First-principles data

When Ca4Cu3AgTe4F4 (I-42m) is calculated with PBEsol+D3 (remark: doubtful: it includes the strain energy of another functional's geometry), the excess enthalpy over a mechanical mixture of P4/nmm CaCuTeF and P4/nmm CaAgTeF is -1.493 meV per atom.